Calculated properties

## C in P63/mmc, graphitic structure, in shear on (10-10) along [-12-10], other stresses relaxed
r2SCAN+rVV10 results
gap between the layers (at 0% shear strain): 3.333 Å

## a-InGaZnO (In:Ga:Zn = 1:3:6), Zn atom (bonded to 4 O; 3.73 Å from the defect) at an O vacancy (charge +2; the missing O was bonded to 1 Ga and 3 Zn; nearest metals Zn at 2.0 Å, Zn at 2.5 Å, Zn at 2.8 Å, Zn at 2.8 Å and Ga at 3.0 Å)
LAK on r2SCAN geometries results
remark: such values missed their lab check; a learned potential made the glass; includes a lasting rearrangement of the glass
QCC C_Q for Zn-67: -21.0 MHz

## Te-doped 2H-WS$_{2}$ (P63/mmc, 6.25% of S sites substituted, 2.3×10²¹ cm⁻³), bulk layered material, ordered neutral dopants, lattice constants fixed at pristine r2SCAN+rVV10 values, SOC neglected
TASK on r2SCAN+rVV10 geometries results
remark: not checked against measurements
conduction valley energy at k = K + 0.25(H − K) relative to the CBM in the undoped host: 0.022 eV
change upon doping in the energy offset from the CBM of the conduction valley at fractional position 0.25 on the path from K to H: 0.175 eV

## (110)-oriented rutile GeO$_{2}$ with a bare surface, reaction Ge* + WF6(g) → [1 W in Ge's place, with 2 F adsorbed]* + GeF4(g) at a top Ge atom (originally bonded to 5 O), 1.43 nm² surface cell
HSE06-D3(BJ)//r2SCAN+rVV10 results
remark: not checked against measurements; sensitive to the slab's thickness
energy change of the conversion reaction: -0.96 eV

## bare (-111)-oriented monoclinic HfO$_{2}$ surface, one impact of a neutral 25 eV F atom, normally incident, aim offset 0.1 Å from the highest Hf atom, line passing O (at the top) at 1.69 Å and Hf (0.9 Å below the top) at 0.10 Å, slab 0 K, depth origin at the host's highest atom, increasing downward, negative above
r2SCAN molecular dynamics results
remark: the pseudopotentials make the closest collision's repulsion too high; the total energy wasn't well conserved; one trajectory, not a mean
substrate kinetic energy E$_{k}$ at 23.9 fs: 9.20 eV
substrate kinetic energy E$_{k}$ at 28.7 fs: 8.39 eV
substrate kinetic energy E$_{k}$ at 33.6 fs: 7.46 eV
substrate kinetic energy E$_{k}$ at 38.7 fs: 6.89 eV
substrate kinetic energy E$_{k}$ at 80.8 fs: 3.53 eV
substrate kinetic energy E$_{k}$ at 499.6 fs: 3.67 eV

## Al,Ti-codoped polar orthorhombic (Pca2_1) Hf$_{0.5}$Zr$_{0.5}$O$_{2}$ with Al on 6.25% and Ti on 3.12% of the cation sites and compensating vacancies on 1.56% of the O sites, zero stress, one Zr$_{15}$Hf$_{14}$Al$_{2}$TiO$_{63}$ SQS supercell, coherent switching, oxygen moving across the cation planes, Pbcm pathway
PBEsol results
remark: not checked against measurements
ferroelectric switching barrier: 138.1 meV per formula unit
ΔE between final and initial polarization states, E$_{final}$ − E$_{initial}$, with dopants kept on their original sites: 9.5 meV per formula unit
half of the polarisation reversal 2P_s along the c-axis: 73.5 μC cm⁻²

## V_Ge near the Al$_{2}$O$_{3}$/Ge(001) interface, at a depth of 4.7 Å in the Ge from interface 1, between its upper (001) surface and Al$_{2}$O$_{3}$, site bound to 4 Ge
HSE06 results
remark: one site in one model; this method missed its lab check
isotropic Ge-73 hyperfine coupling constant of the atom with the largest spin density, charge state -3: -108.6 MHz

## gaseous Ni(CO)2(py), name: dicarbonyl(pyridine)nickel
binary-encounter-Bethe (BEB) theory on Hartree-Fock orbitals with an ωB97M-V threshold results
remark: not checked against measurements; its ionization threshold is unsure
ionization rate constant K$_{iz}$ for Maxwellian electrons at T$_{e}$ = 2 eV: 7.3e-16 m³/s
ionization rate constant K$_{iz}$ for Maxwellian electrons at T$_{e}$ = 3 eV: 4.2e-15 m³/s

## freestanding MgO thin film with (100) surfaces and 7 cation layers derived from the Fm-3m rocksalt structure, 3×3 cell, bare, 1 Sr_Mg per 79 Å² cell, dopants in the middle layers
PBEsol on r2SCAN+rVV10 geometries results
remark: not checked against measurements
solution energy (taking up rock-salt SrO and giving off rock-salt MgO): 2.612 eV per Sr
magnitude of the dopant-induced change in the vacuum potential step across the slab: 0.00 eV

## otherwise H-covered Si(110), band of the bend of SiH bonded to Ge and two Si (mixed with the bend of SiH bonded to three Si; 2 modes per cell) beside the reacting site before the step SiH2Cl2(g) → SiH2Cl* + Cl* (at two bonded surface atoms (bare Si and bare Ge)), 1.3 nm² cell
r2SCAN+rVV10 results
lower end of the band's harmonic frequency range: 613 cm⁻¹
ω$_{harm}$ (highest mode of the band): 638 cm⁻¹

## H interstitial near the interfaces of a Hf$_{0.5}$Zr$_{0.5}$O$_{2}$/SiO$_{2}$/Si(001) gate stack, 1.7 Å deep in amorphous SiO$_{2}$, measured from interface 2, its first interface with Hf$_{0.5}$Zr$_{0.5}$O$_{2}$, bonded to 1 O when charged +1, to 2 Hf when charged -1
HISS results
remark: one site in one model; one charge is only metastable; the same calculation in HSE06 missed its lab check
+1/0 trap level above the silicon valence band edge: 2.99 eV

## HfSiO$_{4}$ in #141, defect pair of a vacancy on the Hf sublattice and a substitutional P impurity at the Si site ($\mathrm{V_{Hf}}$–$\mathrm{P_{Si}}$), charge 0, spin 1/2, about C1 symmetry, nucleus: Hf with 8 O at 2.10 to 2.27 Å, 4.55 Å from the atom with the most spin
HSE06 results
remark: this charge is never the stable one; the isotropic part lacks core polarization
smallest-magnitude principal value of the ¹⁷⁷Hf hyperfine tensor: -1.33 MHz
¹⁷⁷Hf HFC principal value A$_{ii}$ (second largest in magnitude): -1.39 MHz
principal component of A(¹⁷⁷Hf) with the largest absolute value: -1.51 MHz